First-principles data

hexagonal Pt3Pd3GeSi2 in P-62m was studied in DFT (PBEsol), where its density of states within about 0.2 eV of the Fermi energy equals 0.188 states/eV per atom.
Within r2SCAN meta-GGA, LiNbP3O10H in C2 (remark: doubtful: it includes the strain energy of another functional's geometry) is found to have a ΔEf of -2.1 eV atom⁻¹.